Calculated properties

Task: estimate the DFT (r2SCAN) result for Pt substituting for Sc in rock-salt ScSe [Fm-3m] (1 in 16).
Answer: mean density of states in a window of roughly ±0.4 eV centred on E_F 0.577 states/eV per atom

Task: estimate the HSE06+D3 result for a sheet of orthorhombic thallium(III) oxychloride [Pmmn] (3 layers).
Answer: mean distance to the closest neighbouring atom 2.327 Å, thickness between the outermost atoms 22.57 Å and average interlayer distance d 8.386 Å

Q: What does r²SCAN+rVV10 give for a (0001)-oriented rhombohedral Sc₄Ir₂Rh surface [R3̄m] (14.6 Å film)?
A: The workfunction is 2.93 eV.

Q: What does PET-OMat-S (machine-learned potential) give for orthorhombic Ti₅Ni₃Pd₃Al [Imm2]?
A: The mean atomic volume is 14.4 A^3/atom.

Task: estimate the HISS result for monoclinic Mo₅Ag [C2/m].
Answer: theoretical energy band gap 0.00 eV

Q: What does hybrid DFT (HSE06) give for an antimony atom occupying a germanium lattice site (Sb_Ge) (site 3 of 3) in triclinic Sn₃Ge₃Se₂Te₄ [P1] (1 in 6) (remark: doubtful: it includes the strain energy of another functional's geometry)?
A: The substitutional energy is 0.73 eV.

Q: What does BLYP give for tetragonal Fe₄Pt₅Ni [P4/mmm]?
A: The mean density of states in a window of roughly ±0.4 eV centred on E_F is 0.949 states/eV per atom, the spin polarization near E_F is -39.67 % and the maximum spin magnetic moment on a single atom is 2.927 μB.

Task: estimate the hybrid DFT (HSE06) result for Sc substituting for Hf in HfV2O7 [Pa-3] (1 in 4).
Answer: substitutional energy 3.67 eV